DFT results

stage-1 rubidium graphite; DFT-r2SCAN; electric field gradient (EFG) Vzz at rubidium nuclei -7.46 ×10²¹ V/m²; rubidium electric field gradient (EFG) asymmetry parameter 0.03; unsigned quadrupole coupling constant (QCC) of Rb 24.1 MHz; highest NQR transition frequency for Rb 12.1 MHz
MgHg₂Cl₆ [P-1]; r2SCAN+rVV10; electric field gradient (EFG) Vzz at magnesium nuclei 0.89 ×10²¹ V/m²; magnesium electric field gradient (EFG) asymmetry parameter 0.93; unsigned quadrupole coupling constant (QCC) of Mg 4.27 MHz; highest NQR transition frequency for Mg 1.14 MHz
nickel hydrazinium sulfate (Ni(N₂H₅)₂(SO₄)₂) [P-1]; r2SCAN+U+rVV10; electric field gradient (EFG) Vzz at nickel nuclei -6.29 ×10²¹ V/m²; nickel electric field gradient (EFG) asymmetry parameter 0.30; unsigned quadrupole coupling constant (QCC) of Ni 24.6 MHz; highest NQR transition frequency for Ni 12.5 MHz; electric field gradient (EFG) Vzz at sulfur nuclei 1.15 ×10²¹ V/m²; sulfur electric field gradient (EFG) asymmetry parameter 0.56
C₄H₁₄O₆P₂Sn [P2₁/c]; r2SCAN+rVV10; electric field gradient (EFG) Vzz at tin nuclei -58.0 ×10²¹ V/m²; tin electric field gradient (EFG) asymmetry parameter 0.03; electric field gradient (EFG) Vzz at phosphorus nuclei 4.17 ×10²¹ V/m²; phosphorus electric field gradient (EFG) asymmetry parameter 0.23
Sc₂₀Si₁₂C [P2/m]; DFT-r2SCAN; electric field gradient (EFG) Vzz at carbon nuclei 0.05 ×10²¹ V/m²; carbon electric field gradient (EFG) asymmetry parameter 0.66
Rh2InSi [Pmmn]; DFT-r2SCAN; electric field gradient (EFG) Vzz at silicon nuclei 2.40 ×10²¹ V/m²; silicon electric field gradient (EFG) asymmetry parameter 0.42
Cs₂Hg₃Br₈ [Cm]; r2SCAN+rVV10; electric field gradient (EFG) Vzz at cesium nuclei 5.93 ×10²¹ V/m²; cesium electric field gradient (EFG) asymmetry parameter 0.03; unsigned quadrupole coupling constant (QCC) of Cs 0.492 MHz; highest NQR transition frequency for Cs 0.105 MHz
BaMg₂Sn₄ [Immm]; DFT-r2SCAN; electric field gradient (EFG) Vzz at barium nuclei -3.65 ×10²¹ V/m²; barium electric field gradient (EFG) asymmetry parameter 0.55; unsigned quadrupole coupling constant (QCC) of Ba 20.8 MHz; highest NQR transition frequency for Ba 10.9 MHz; electric field gradient (EFG) Vzz at magnesium nuclei 0.75 ×10²¹ V/m²; magnesium electric field gradient (EFG) asymmetry parameter 0.35
K₄LiReO₆ [C2/m]; DFT-r2SCAN; electric field gradient (EFG) Vzz at lithium nuclei 0.35 ×10²¹ V/m²; lithium electric field gradient (EFG) asymmetry parameter 0.27; unsigned quadrupole coupling constant (QCC) of Li 0.343 MHz; highest NQR transition frequency for Li 0.174 MHz; electric field gradient (EFG) Vzz at rhenium nuclei -19.3 ×10²¹ V/m²; rhenium electric field gradient (EFG) asymmetry parameter 0.59
Sr2Ag2TeSF2 [P4mm]; DFT-r2SCAN; electric field gradient (EFG) Vzz at silver nuclei 1.70 ×10²¹ V/m²; silver electric field gradient (EFG) asymmetry parameter 0.61; electric field gradient (EFG) Vzz at tellurium nuclei 22.6 ×10²¹ V/m²; tellurium electric field gradient (EFG) asymmetry parameter 0.00; electric field gradient (EFG) Vzz at sulfur nuclei 1.38 ×10²¹ V/m²; sulfur electric field gradient (EFG) asymmetry parameter 0.00
AgMn₃Cr₈S₁₆ [R3m]; DFT-r2SCAN; electric field gradient (EFG) Vzz at silver nuclei -0.29 ×10²¹ V/m²; silver electric field gradient (EFG) asymmetry parameter 0.00
zircon-type lutetium arsenate; DFT-r2SCAN; electric field gradient (EFG) Vzz at lutetium nuclei 2.63 ×10²¹ V/m²; lutetium electric field gradient (EFG) asymmetry parameter 0.00; unsigned quadrupole coupling constant (QCC) of Lu 222 MHz; highest NQR transition frequency for Lu 47.5 MHz; electric field gradient (EFG) Vzz at arsenic nuclei -3.57 ×10²¹ V/m²; arsenic electric field gradient (EFG) asymmetry parameter 0.00